formula	symmetry	method	average volume per atom [A^3/atom]
Li3Mg3SbAs2	Imm2	r²SCAN+rVV10	20.9
Ba2HfTaO6	P4/mmm, No. 123	r²SCAN	14.1